formula  symmetry  method  remark  E<sub>form</sub> [eV atom⁻¹]  measured
Pd<sub>2</sub>SrSiAs  I4mm  PET-OMAD-S (machine-learned potential)  -  -0.8  -
CuAu  Pm-3m  HSE06  -  -0.1  CuAu (CuAu I, P4/mmm): formation enthalpy = -17.9 kJ/mol (298 K)
LaCuGe3  I4mm  r2SCAN+rVV10  -  -0.5  -
V<sub>2</sub>ZrHfGe<sub>2</sub>  I4mm  PBEsol  -  -0.7  -
SnNi<sub>2</sub>Ag  P4/mmm  PET-OMat-S (machine-learned potential)  -  0.0  -
BSiSbN<sub>4</sub>  R3  PBEsol  -  -0.4  -
Mo<sub>4</sub>Re<sub>2</sub>TaTi  R-3m  r2SCAN+rVV10  doubtful: it includes the strain energy of another functional's geometry  -0.2  -
In<sub>2</sub>CdCo<sub>6</sub>Sc<sub>3</sub>  C2/m  r2SCAN+rVV10  -  0.0  -
TiMoCo6  P4/mmm  PET-OMat-S (machine-learned potential)  -  -0.2  -
Sc<sub>2</sub>LaSi<sub>3</sub>  P4/mmm  PET-OMat-S (machine-learned potential)  -  -0.5  -
Zn<sub>5</sub>Hg<sub>2</sub>STe<sub>6</sub>  R3m  r2SCAN  -  -0.5  -
WTiS2Se2  R3m  r2SCAN  doubtful: it includes the strain energy of another functional's geometry  -1.0  -
Sc2HfO  P63/mmc  SevenNet-0 (machine-learned potential)  doubtful: it relaxed to a cell whose proportions differ from the given one's by over 8%  -1.5  -
BiSbIn<sub>2</sub>O<sub>6</sub>  R3  HSE06  -  -1.4  -
Al<sub>3</sub>In<sub>2</sub>As<sub>4</sub>Sb  Cm  optB86b-vdW  doubtful: it includes the strain energy of another functional's geometry  -0.3  -
trititanium aluminide  Pmmn  PBEsol  -  -0.3  Ti3Al (ε): formation enthalpy = -110 kJ/mol
MgCsSbBr<sub>6</sub>  P312  LDA  -  -1.5  -
Sn<sub>3</sub>NiSr  I4mm  PBEsol  -  -0.5  -
InSnSb2  R-3m  OFR2  -  0.0  -
yttrium orthoferrite  R-3c  HSE06  doubtful: it includes the strain energy of another functional's geometry  -2.7  -
As3PTe6  Pm  r2SCAN  doubtful: it includes the strain energy of another functional's geometry  0.1  -
Li<sub>4</sub>IClBr<sub>2</sub>  I-4  vdW-DF-cx  -  -1.8  -
AlInY<sub>4</sub>  P-6m2  PBEsol  -  -0.4  -
Ga<sub>3</sub>InNP<sub>2</sub>As  Pmm2  optB88-vdW  doubtful: it includes the strain energy of another functional's geometry  -0.3  -
PbSnS<sub>4</sub>  P2<sub>1</sub>/c  HSE06  -  -0.2  -
Hg<sub>2</sub>Mg<sub>2</sub>Se<sub>3</sub>Te  P3m1  r2SCAN  -  -0.8  -
CdMg<sub>3</sub>O<sub>4</sub>  Imm2  optPBE-vdW  -  -2.4  -
TiSi<sub>3</sub>C<sub>4</sub>  R3m  AM05  doubtful: it includes the strain energy of another functional's geometry  -0.1  -
dicobalt boride  I4/mcm  r2SCAN+rVV10  -  -0.2  -
MnCu2Al3  Cmmm  PBEsol  -  -0.2  -
hexagonal RuScSi  -  MS1  doubtful: it includes the strain energy of another functional's geometry  -0.9  -
InTiSi  Cmcm  r2SCAN  -  -0.3  -